Computed values

formula & system & method & ⁶⁹Ga quadrupolar coupling constant C$_Q$ [MHz] & η$_Q$ & site spin magnetisation (Voronoi-cell integration) [electrons] & p-projected spin magnetization within the atom's PAW sphere [electrons] & d-orbital spin population in the atom's PAW sphere [electrons] \\
\hline
alpha-GaN & Li$_\text{Ga}$–Ge$_\text{Ga}$ complex, charge 0, spin 1/2, about Cs symmetry, nucleus: Ga with 4 N at 1.94 to 1.96 Å, 4.36 Å from the atom with the most spin, mean of 2 alike & HSE06 hybrid DFT & 2.89 & 0.58 & 0.001 & 0.001 & 0.001 \\